DFT results

PET-OMat-S (machine-learned potential) predicts that Sn at the Ti position in Ti2HfN3 (No. 164) (sublattice concentration 1/8) has a substitution energy of 6.62 eV. PET-OMat-S (machine-learned potential) predicts that CsHgSbSe2S (Cmc21) has a volume of 33.2 Å³/atom. PBEsol predicts that the (010) surface of CoNiGeSi (Pmc21) (5.8 Å film) has a mean distance to the nearest neighbour of 2.244 Å, a distance between the film's outermost nuclei of 4.496 Å and a shortest distance between two atoms of 2.213 Å. PBE gives MoWTa (No. 42) a density of states within about 0.2 eV of the Fermi level of 0.491 states/eV per atom and a mean Fermi velocity of 7.466 10⁵ m/s.